Calculated properties

Calculations on FePt$_{2}$Ni [P4/mmm, tetragonal] (-0.5% biaxial strain in the (001) plane) with DFT (PBEsol) yield a volume of 13 Å³ per atom.
Calculations on RuPdAl2 [P4/mmm] with DFT (PBEsol) (remark: doubtful: the cell and its end members may not have kept one structure) yield an energy of mixing from PdAl and RuAl in the Pm-3m structure of -86.67 meV/atom.